Computed values

Formula & Symmetry & Method & Formation energy [eV per atom] \\
\hline
HfZrRu$_2$Sb$_2$ & P$\bar{4}$m2 & optB88-vdW & -0.47 \\